Simulation summary

## hcp elemental iron (P63/mmc)
PBEsol+DMFT results
max. long-lived d moment (PM state): 0.325 μ_B
largest instantaneous d-electron local moment: 1.855 μ_B